Simulation summary

Task: estimate the N12 result for KVH2Cl2 (P4/mmm).
Answer: total magnetic moment per atom 0.33 μB/atom

Q: What does r2SCAN+rVV10 give for V substituting for Ir in Sc2Ir2O7 (Fd-3m) (1 in 8)?
A: The mean density of states in a window of roughly ±0.4 eV centred on EF is 0.335 states/eV per atom, the electron spin polarization in an energy window around EF is -34.50 %, the M_tot per cell is 4.039 μB and the maximum local spin moment is 0.593 μB.

Q: What does MACE-MPA-0 (machine-learned potential) give for a neutral vacant Zn site (Va_Zn) (next to 6 Al, 4 Ti and 2 Zn) in Ti2Zn3Al3 (Pmmm) (supercell size: 32 atoms, reference: pure elements)?
A: The ΔEf is 1.66 eV.

Q: What does hybrid DFT (HSE06) give for Cd4ZnS4Te (C2)?
A: The calculated electronic band gap is 1.30 eV.

Q: What does DFT (PBEsol) give for a neutral N vacancy (site 6 of 6) in Sc3AlN4 (P2/m) (32-atom cell, from the pure elements)?
A: The ΔEf is 3.94 eV.

Q: What does SevenNet-l3i5 (machine-learned potential) give for Si at the Ga position (Si_Ga) (next to 2 As, 1 P and 1 Sb) in Ga6PAs3Sb2 (C2) (1-in-24 replacement)?
A: The substitution energy E_sub is 0.77 eV.

Q: What does DFT (r2SCAN) give for Br substituting for Cl (3-fold site) in K4W2OCl10 (Fmmm) (1 in 20)?
A: The lattice parameter a is 10.02 Å, the unit-cell edge length b is 9.993 Å, the length of lattice vector c is 17.82 Å, the ⟨dNN⟩ at the dopant site is 2.553 Å and the relative change in volume per atom is 0.933 %.

Q: What does hybrid DFT (HSE06) give for a (010)-oriented surface of Nb5V (C2/m) (20.4-Å-thick slab)?
A: The mean density of states in a window of roughly ±0.2 eV centred on EF is 1.124 states/eV per atom.

Task: estimate the MACE-MPA-0 (machine-learned potential) result for a (110)-oriented surface of MgNi2Al (P4/mmm) (4.1-Å-thick slab).
Answer: γ_surf 1.39 J/m²

Task: estimate the DFT (PBEsol) result for a (100)-oriented surface of BeHg2Te3 (Cmc21) (19.6-Å-thick slab).
Answer: γ_surf 0.16 J/m²

Q: What does hybrid DFT (HSE06) give for Bi at the Te position (Bi_Te) in Ga2S2Te (I41md) (1-in-8 replacement)?
A: The substitution energy E_sub is 1.31 eV.

Task: estimate the DFT (r2SCAN) result for a neutral W vacancy (next to 4 S and 2 Se) in NbW4S8Se2 (Cm) (30-atom cell, from the pure elements) (remark: doubtful: it includes the strain energy of another functional's geometry).
Answer: ΔEf 5.71 eV